DFT results

We ran r2SCAN+rVV10 on the band of the antisymmetric C-H stretch of CH2 bonded to C and Mo (one mode per cell) at the reacting site after the step O-MoCl4* + BEt3 → O-MoEtCl3* + BEt2Cl (earlier: MoCl5 binds at O-H and loses Cl as HCl) on Q³ α-cristobalite SiO2(101) surface (4.9 SiOH nm⁻²) (1.6 nm² surface cell) (remark: such values missed their lab check in r2SCAN+rVV10; the product may have lower forms) and found that its harmonic wavenumber is 3158 cm-1, its anharmonic wavenumber (Morse estimate) is 3030 cm-1 and its harmonic wavenumber with D in place of H is 2346 cm-1.